r²SCAN gives Y3Ni4Sn4 (Immm) a shortest Ni–Sn distance of 2.44 Å and a shortest Y–Ni distance of 3.08 Å. r²SCAN predicts that trigonal CsPa(AsO4)2 (P-3m1, no. 164) has a shortest As–O distance of 1.63 Å, a shortest Pa–O distance of 2.15 Å and a shortest Cs–O distance of 3.39 Å. r²SCAN predicts that Ba5RhAu2 (C2/c) has a shortest Ba–Rh distance of 3.02 Å and a shortest Ba–Au distance of 3.29 Å. r²SCAN gives Au5AlBi (P4/mmm) a shortest Au–Al distance of 2.85 Å, a closest Au–Au contact distance of 2.85 Å and a shortest Au–Bi distance of 3.04 Å. r2SCAN+rVV10 predicts that SbP (C2) has a closest P–P contact distance of 2.19 Å and a shortest Sb–P distance of 2.62 Å. r2SCAN+rVV10 gives monoclinic KTlWS4 (P21/m, no. 11) a shortest W–S distance of 2.19 Å, a shortest K–S distance of 3.13 Å and a shortest Tl–S distance of 3.22 Å. r2SCAN+U gives triclinic BaFe(CO3)2 (P-1, no. 2) a shortest C–O distance of 1.28 Å, a shortest Fe–O distance of 2.07 Å and a shortest Ba–O distance of 2.78 Å. r2SCAN+U predicts that monoclinic RbFeScF6 (C2, no. 5) has a shortest Sc–F distance of 2.01 Å, a shortest Fe–F distance of 2.07 Å and a shortest Rb–F distance of 2.82 Å.